First-principles data

r2SCAN+D3(BJ) predicts that TiSn$_{2}$Te$_{6}$ (R-3, no. 148) (R3 order with 33% unlike pairs) has a V/N of 30 Å³ per atom.

PET-OMAD-S (machine-learned potential) predicts that HfTa2SiC4 (P3m1) has a C44 of 49.05 GPa, a VRH Poisson's ratio of 0.353, an aggregate compressional wave velocity V$_{P}$ of 5.368 km s⁻¹, a speed of sound (shear waves, polycrystal) of 2.561 km s⁻¹ and a Debye temperature from elastic constants of 360.4 K.

PBEsol predicts that MnTeS$_{2}$ (R-3m, no. 166) (+2% biaxial strain in the (0001) plane, other dimensions held) has a net magnetization of 0.5 μ_B/atom.

HSE06 predicts that Ni$_{3}$ZnO$_{7}$ (R-3, no. 148) (-1% biaxial strain in the (0001) plane) has an out-of-plane strain normal to (0001) of 1.004 %.

LDA predicts that MgCdY$_{6}$Zn$_{4}$ (P4/mmm, no. 123) has a DOS near E$_{F}$ (about ±0.4 eV) of 0.898 states/eV per atom.

HSE06 gives SiGe3N4O2 (P1) (+4.5% biaxial strain in the (001) plane, other dimensions held) a mean NN distance of 1.753 angstrom, a minimum distance from N to its nearest neighbors of 1.764 angstrom and a longest N bond length in the first coordination shell of 1.877 angstrom.

PET-OMat-S (machine-learned potential) gives Nb2CoRu3 (Cmmm) a bulk modulus B$_{0}$ of 235 GPa.

r2SCAN predicts that PtCo5Al6 (Cmmm) has a longest Co bond length in the first coordination shell of 2.888 angstrom.